Simulation summary

Ga4As3N [P-43m, No. 215]; PBEsol; transverse speed of sound in a polycrystal: 2.810 km/s; elastic Debye temperature: 347.1 K
ZnCdIn4O8 [F-43m, No. 216]; MACE-MPA-0 (machine-learned potential); transverse speed of sound in a polycrystal: 2.747 km/s; elastic Debye temperature: 381.9 K
ordered Sc0.6Ga0.4N [C2/m, No. 12]; PBEsol; transverse speed of sound in a polycrystal: 4.916 km/s; elastic Debye temperature: 740.4 K
Sr4MgZnB4O12 [C2/m, No. 12]; MACE-MPA-0+D3(BJ) (machine-learned potential); transverse speed of sound in a polycrystal: 3.434 km/s; elastic Debye temperature: 504.5 K
Ni6AsP2 [P-6]; MACE-MPA-0 (machine-learned potential); transverse speed of sound in a polycrystal: 2.318 km/s; elastic Debye temperature: 345.0 K
RbKBaSr5 [Amm2, No. 38]; PET-OMat-S (machine-learned potential); transverse speed of sound in a polycrystal: 1.266 km/s; elastic Debye temperature: 106.8 K
Co4HfZrSi2Ge2 [Amm2]; MACE-MPA-0 (machine-learned potential); transverse speed of sound in a polycrystal: 3.102 km/s; elastic Debye temperature: 427.3 K
CoPdNi4Si12 [Cmmm, No. 65]; PET-OMat-S (machine-learned potential); transverse speed of sound in a polycrystal: 2.878 km/s; elastic Debye temperature: 404.6 K
ordered Sn0.25Si0.25Ge0.5 [P-4m2, No. 115]; PBE; transverse speed of sound in a polycrystal: 2.879 km/s; elastic Debye temperature: 321.4 K
HfZrTi4N6 [C2, No. 5]; MACE-MPA-0 (machine-learned potential); transverse speed of sound in a polycrystal: 4.275 km/s; elastic Debye temperature: 647.9 K
ScGa3O6 [R3, No. 146]; MACE-MPA-0 (machine-learned potential); transverse speed of sound in a polycrystal: 3.669 km/s; elastic Debye temperature: 558.9 K
Ba3SrO2I4 [Cm, No. 8]; MACE-MPA-0 (machine-learned potential); transverse speed of sound in a polycrystal: 1.347 km/s; elastic Debye temperature: 135.9 K
Ba4Y2ScInSe10 [Cm, No. 8]; PET-MAD-S 1.6 (machine-learned potential); transverse speed of sound in a polycrystal: 2.003 km/s; elastic Debye temperature: 213.3 K
Ba2Cl3F [Pmc2_1, No. 26]; PBEsol; transverse speed of sound in a polycrystal: 1.566 km/s; elastic Debye temperature: 179.0 K
K4MgNi3F12 [Im-3m, No. 229]; PET-OMat-S+D3(BJ) (machine-learned potential) (remark: not the ground state); transverse speed of sound in a polycrystal: 3.406 km/s; elastic Debye temperature: 478.3 K
ordered CdTe0.25S0.75 [P-43m, No. 215]; PBE; transverse speed of sound in a polycrystal: 1.790 km/s; elastic Debye temperature: 196.3 K
Sn3SiSSe7 [P1, No. 1]; PET-MAD-S 1.6 (machine-learned potential); transverse speed of sound in a polycrystal: 1.543 km/s; elastic Debye temperature: 164.2 K
Rb2Mg8YLuSb8 [C2/m]; SevenNet-l3i5 (machine-learned potential); transverse speed of sound in a polycrystal: 1.985 km/s; elastic Debye temperature: 211.9 K
CsRbLa2Si8 [C2]; PET-OMat-S (machine-learned potential); transverse speed of sound in a polycrystal: 2.345 km/s; elastic Debye temperature: 269.7 K
Cd2Al4Se7S [R3m]; PET-MAD-S 1.6 (machine-learned potential); transverse speed of sound in a polycrystal: 2.434 km/s; elastic Debye temperature: 288.1 K
Na2O6IBr [P21]; MACE-MPA-0 (machine-learned potential); transverse speed of sound in a polycrystal: 1.996 km/s; elastic Debye temperature: 259.2 K
In2AlGaO6 [R3, No. 146]; MACE-MPA-0 (machine-learned potential); transverse speed of sound in a polycrystal: 3.560 km/s; elastic Debye temperature: 530.0 K
Na4H3F [Pm-3m, No. 221]; PET-MAD-S 1.6 (machine-learned potential); transverse speed of sound in a polycrystal: 3.687 km/s; elastic Debye temperature: 512.9 K
ZnCd4HgS6 [Pm, No. 6]; Stillinger-Weber (force field); transverse speed of sound in a polycrystal: 2.575 km/s; elastic Debye temperature: 295.8 K